Simulation summary

amorphous gallium zinc oxide with an atomic Ga:Zn ratio of 1:1, Ga atom (bonded to 4 O; 2.27 Å from the defect) at interstitial H (charge -1; as a hydroxyl; nearest metals Zn at 2.3 Å, Ga at 2.3 Å, Ga at 2.5 Å, Ga at 3.2 Å and Zn at 3.3 Å) / r2SCAN (remark: not checked against measurements; a learned potential made the glass; it may ionize in a larger cell; metals trap two of the electrons, and in HSE06 such forms are almost never as stable as charge +1; includes a lasting rearrangement of the glass; without the cell's charged background, about 0.2 eV higher per unit of positive charge; with the core hole its sign may differ) / initial-state Ga 1s core-level binding energy shift relative to the Ga average in the defect-free film: -0.17 eV / initial-state contribution to the Ga 1s binding energy shift, referenced to the same atom with no defect present: -0.19 eV
the reaction CHCHCHCHC* → CHCHCHC* + CH* on N/Ti-terminated TiN(100) / optB88-vdW//rev-vdW-DF2 (remark: the same calculation in rev-vdW-DF2 missed its lab check) / forward activation barrier from the adsorbed reactant: 1.18 eV
polar orthorhombic (Pca21) HfO2 with Sr on 6.25% of the cation sites and compensating vacancies on 3.12% of the O sites, with the dopants filling adjacent cation planes in turn, normal to the polar phase's b axis, stress-free, Hf30Sr2O62 cell, uniform polarization reversal with oxygen crossing the cation planes, through Pbcm / r2SCAN+rVV10 (remark: this method missed its lab check; real films switch at far lower fields) / forward intrinsic coercive field (maximum-slope estimate from the switching path): 21.3 MV/cm / backward-switching intrinsic E<sub>c</sub>, from the steepest gradient of the energy–polarization path: 21.3 MV/cm
gas-phase reaction Hf(MeCp)2(CH3)2 + Si(O)(OSiH3)2 → Hf(OSi(CH3)(OSiH3)2)(MeCp)2(CH3), second reactant: a molecular model of a silanone, which is an Si=O; surface modeled: silica / ωB97X-D3(BJ) / distance in the product between the formerly bonded Hf and C atoms: 4.55 angstrom / MBO of the broken Hf–C bond in the product: 0.00 / Hf-O distance in the product (new bond): 1.98 angstrom / Mayer bond order (MBO) of the newly formed Hf–O bond in the product: 0.89 / Si-C distance in the product (new bond): 1.85 angstrom / Mayer bond order (MBO) of the newly formed Si–C bond in the product: 1.23
reaction Pt(MeCp)(CH3)2* → Pt(CH3)2* + (MeCp)* on Si-terminated PtSi(011) (axes b < a < c) / harmonic transition-state theory on rev-vdW-DF2 (remark: this method missed its lab check on barriers; the barrier may be far too high, as the path may not begin at the reactant's lowest pose) / log10(k<sub>f</sub>/s⁻¹) at 200 °C: 6.2 / log10(k<sub>f</sub>/s⁻¹) at 300 °C: 7.4 / log10(k<sub>f</sub>/s⁻¹) at 400 °C: 8.2
atomic helium (one atom) on a freestanding monolayer h-BN nanosheet with a single N-site vacancy, the relaxed defect's two sides differ, and one is called the upper / RPBE-D3(0) on r2SCAN+rVV10 geometries (remark: r2SCAN+rVV10 missed its lab check on the few such cases measured) / adsorption energy (in its physisorption well on the upper side, negative if bound): -0.026 eV
vacant O site in amorphous Ga–Zn oxide (Ga:Zn = 1:2), site average / HSE06 (relaxed in HSE06) (remark: a learned potential made the glass; not checked against measurements; the RPA puts such levels lower in energy) / trap depth E<sub>c</sub> − E<sub>t</sub> (2+/0): 0.28 eV / depth of the ε(+2/0) transition level below the CBM, after any downhill hop at each charge: 0.17 eV / (+2/0) level depth below E<sub>C</sub>, both charge states fixed at one site: 0.45 eV
interstitial O in amorphous In-Ga-Zn oxide (In:Ga:Zn = 1:3:6), at a site where it rests at charge 0 as a peroxide ion, with O bonded to Zn at 1.92 Å, Zn at 1.95 Å, Zn at 2.24 Å, and O bonded to Zn at 1.98 Å, Zn at 2.10 Å, Fermi level at the conduction band minimum, against ½O2 / HSE06 (remark: a learned potential made the glass; not checked against measurements, and a related check on crystals missed; a single hole may be bound too weakly; one site in one model; includes a lasting rearrangement of the glass) / ΔE<sub>f</sub> (charge -1): 0.57 eV